Computed values

orthorhombic perovskite ZrPbO3 in #55, Cd substituting for Zr, dopant-favourable growth limit, (Δμ_Cd, Δμ_Zr) = (-1.42, -9.04) eV with respect to the elements
functional: r2SCAN with HSE06 band edges
remark: not checked against measurements
formation energy at the VBM for charge state -2: 3.55 eV
formation energy for E_F in the middle of the band gap: -0.31 eV

tetragonal ordered In0.5Al0.5P in #115, Te substituting for P, dopant-favourable growth limit, (Δμ_Te, Δμ_P) = (-0.38, -0.18) eV with respect to the elements
functional: r2SCAN with HSE06 band edges + a hydrogenic model with r2SCAN's band mass
remark: not converged with the cell's size; not checked against measurements
formation energy at the VBM for charge state 0: 1.83 eV